* amorphous InGaZnO4 cooled from the melt at 3 K/ps, In atom (neighbours O at 2.03, 2.10, 2.13, 2.15 and 2.22 Å; nearest metal Ga at 3.09 Å; 2.47 Å from the defect) at an O vacancy (charge +1; the missing O was bonded to 1 In and 2 Ga; nearest metals Ga at 1.8 Å, Ga at 2.0 Å, In at 2.5 Å, In at 3.2 Å and Ga at 3.7 Å): DFT (r2SCAN) (remark: a learned potential made the glass; this form is never the stable one in HSE06) net s spin on the atom (in its PAW sphere) -0.001 electrons, net p spin on the atom (in its PAW sphere) 0.001 electrons, net d spin on the atom (in its PAW sphere) 0.003 electrons